DFT results

amorphous SiBCN (hydrogen content 8 at.%, cell composition Si28B24N54C8H10), reaction B-N + HBr → B-Br + H-N of one molecule with one B-N bond, at one 1.44 Å bond picked as typical, with the attacked B bonded to 2 N and 1 C, and the leaving N to 2 B and 1 Si at angles of 98° and 129° to the bond, before the molecule comes by r2SCAN+rVV10 (remark: the glass is a bond-switching model) → Bader charge of the attacked B 2.14 e, Bader charge of the leaving N -2.27 e
Si28B6P4O75 model of BPSG with three B and two P for every 14 Si, reaction B-O + H2S → B-SH + H-O of one molecule with one B-O bond, at one 1.37 Å bond picked for a low transition state, with the attacked B bonded to 3 O, and the leaving O to 1 B and 1 Si at an angle of 118° to the bond, before the molecule comes by r2SCAN+rVV10 (remark: the glass is a bond-switching model) → Bader charge of the attacked B 2.41 e, Bader charge of the leaving O -1.61 e